Computed values

In the lab, Ag2O (Pn-3m) shows a band gap of 1.46 eV. cuprite-type silver oxide in Pn-3m, No. 224 was studied in HSE03, where its calculated band gap Eg equals 1.07 eV.
LiO2V in R-3m, No. 166 was studied in PBEsol, where its frequency of the lowest Γ-point optical mode (negative values denote imaginary frequencies) equals 278.6 1/cm.
Within PBEsol, ordered Cd0.5Zn0.5Ga2O4 in F-43m, No. 216 (+2.4% [110] uniaxial strain, lateral dimensions fixed) is found to have a calculated band gap Eg of 1.78 eV.
Within PBE, WHfO4 in Cmmm is found to have a theoretical density of 9.689 g/cc, an average nearest-neighbor distance of 2.045 Å, a cell length a of 6.819 Å, a b of 6.997 Å, a unit-cell parameter c of 3.063 Å and an average nearest-neighbor distance at the 6-coordinate Hf site of 2.080 Å.
Within PBE0@PBE, C3PbSi2 in Imm2, No. 44 (uniaxial strain ∥ [010]: +2.4%) is found to have a calculated minimum direct energy gap of 1.906 eV.
cubic lead hafnate (P = 6 GPa) was studied in PBE, where its electron band mass equals 0.27 m_0.
Experimentally, InN (F-43m) has a density of 6.97 g/cm³ (cubic, X-ray) and a = 5 Å (zincblende, 298 K). zincblende indium nitride was studied in PBEsol, where its theoretical density equals 6.936 g/cc, its average nearest-neighbor distance equals 2.156 Å, its cell length a equals 4.978 Å and its shortest In nearest-neighbor distance equals 2.156 Å.
L12 Pt3Ti (+2.4% biaxial strain in (001), no Poisson relaxation) was studied in AM05, where its frequency of the lowest Γ-point optical mode (negative values denote imaginary frequencies) equals 94.05 1/cm.
ordered AlP0.4As0.4Sb0.2 in I-4m2, No. 119 was studied in PBEsol, where its frequency of the lowest Γ-point optical mode (negative values denote imaginary frequencies) equals 58.85 1/cm.
ordered ReS0.5Se1.5 in P-3m1, No. 164 was studied in PBE+D3(BJ), where its formation enthalpy equals -0.18 eV per atom.
Within SCAN, ordered In0.25Ga0.25Al0.5Sb in Cm, No. 8 is found to have an electron band mass of 0.05 m_0.
ordered In0.375Ga0.625Te0.125Se0.875 in Cm, No. 8 (+1.6% (100) biaxial strain) was studied in PBE+D3(BJ), where its E(ε) − E(0) equals 3.465 meV per atom and its mean in-plane stress σ∥ (positive = tensile) equals 1.338 GPa.
Within PBEsol, ordered CdS0.5Se0.25Te0.25 in Cm, No. 8 (-2% (001) biaxial strain) is found to have an electron band mass of 0.07 m_0.
SSeTe4Zn6 in C222, No. 21 was studied in PBE+D3(BJ), where its calculated band gap Eg equals 1.16 eV.
In experiments on unstrained InP (F-43m), the band gap is 1.35 eV (300 K). indium phosphide (InP) (-1% (001) biaxial strain) was studied in GW (G₀W₀@PBE), where its calculated band gap Eg equals 0.92 eV.
Within PET-OMat-S (machine-learned potential), manganese disulfide (MnS2) in Fd-3m, No. 227 (remark: doubtful: it includes the strain energy of another functional's geometry) is found to have an energy relative to the pyrite phase of -61.40 meV per atom.